Computed values

Within r²SCAN, the (112) surface plane of Cd2SiS4 in I-4, tetragonal is found to have a surface energy per unit area of 0.5 J m-2.

Within r²SCAN, the (01-1) surface plane of alpha-ZnMoO4 is found to have a surface energy per unit area of 0.3 J m-2.

The (110) surface plane of α-P4S3 was studied in r2SCAN+rVV10, where its surface energy per unit area equals 0.2 J m-2.

Within r2SCAN+rVV10, the (111) surface plane of Ba4Cu in Cmce, orthorhombic (remark: perhaps lowered by a distortion) is found to have a surface energy per unit area of 0.4 J m-2.